| Formula | Symmetry | System | Method | Remark | Result |
|---|---|---|---|---|---|
| polar orthorhombic (Pca21) ZrO2 with Gd on 6.25% of the cation sites and compensating vacancies on 1.56% of the O sites | - | (001) film at +1% biaxial strain, one quasi-random Zr30Gd2O63 cell | r2SCAN+rVV10 | - | density 6.041 g/cm³; effective polar phonon frequency 282 cm-1 |
| the gas-phase dissociative electron attachment e⁻ + AlCl2 → AlCl⁻ + Cl | - | - | r2SCAN-D4//ωB97X-D3(BJ) | not checked against measurements | thermochemical threshold energy at 0 K 3.01 eV |
| ethylenediamine-mediated hydrolysis of the Si–O linkage in the SiO2 model compound Si(OSiH3)2(OH)-OSiH3 under aqueous conditions | - | with 3 extra explicit water molecules and 1 M etchant, via an associative route | ωB97M-V/C-PCM//B3LYP-D4 | this method missed its lab check | Gibbs energy of the reactant complex relative to the separated reactants (25 °C) 9.5 kJ/mol; Gibbs energy of the first transition state relative to the separated reactants (Si-O forms and H transfer, 25 °C) 52.6 kJ/mol; Gibbs energy of the first intermediate relative to the separated reactants (adduct, 25 °C) 36.3 kJ/mol; Gibbs energy of the second intermediate relative to the separated reactants (adduct, 25 °C) 12.7 kJ/mol; Gibbs energy of the third transition state relative to the separated reactants (Si-O breaks, 25 °C) 46.7 kJ/mol; Gibbs energy of the product complex relative to the separated reactants (25 °C) 8.2 kJ/mol |
| gaseous AlBr3(py)⁺ | - | doublet, cation of: tribromo(pyridine)aluminium | ωB97X-D3(BJ) | - | Hirshfeld charge on the Al atom 0.42 e; least positive Hirshfeld charge on one Br atom -0.10 e; most positive Hirshfeld charge on one Br atom 0.09 e; Hirshfeld charge on the pyridine ligand 0.49 e; Hirshfeld spin population on the Al atom 0.01; lowest Hirshfeld spin population on one Br atom 0.00 |
| hexagonal titanium | P6_3/mmc | migration of the Cu interstitial | DFT (r2SCAN) | - | magnetic moment of Cu (in the lowest state) 0.0 μB; relaxation volume (in the lowest state) 12.9 Å³; shortest Cu-Ti distance (in the lowest state) 2.29 Å |
| Se_Sn in free-standing monolayer 1T-SnSe2 | - | - | r2SCAN+rVV10 | the carrier is lower when delocalised; one charge is never the lowest in HSE06 (negative U); such values missed their lab check | transition level above valence band (+1/0) -0.79 eV; transition level below conduction band (+1/0) 1.89 eV; transition level relative to the vacuum level (+1/0) -7.13 eV |
| unsupported (110) nanosheet comprising 8 cationic layers of orthorhombic Pca21-ZrO2 | - | polarization along c, HF adsorbed on both sides, 1 per side per 37 Å² surface cell | r2SCAN+rVV10 | not checked against measurements | change from the bulk in the spacing between cation layers 1 and 2 (counted from the surface, mean of both faces) -7.8 %; change from the bulk in the spacing between cation layers 2 and 3 (counted from the surface, mean of both faces) 3.3 %; change from the bulk in the spacing between cation layers 3 and 4 (counted from the surface, mean of both faces) -1.8 %; change from the bulk in the spacing between cation layers 4 and 5 (counted from the surface, mean of both faces) 1.0 % |
| an N dangling bond (backed by three Ga) near the interface of SiO2 on GaN(1-100) | - | 0.9 Å into the GaN from interface 2 | TASK | one site in one model; shallow levels aren't counted | stable charge with the Fermi level at the VBM of GaN 0.00 e; stable charge with the Fermi level at the CBM of GaN -1 e |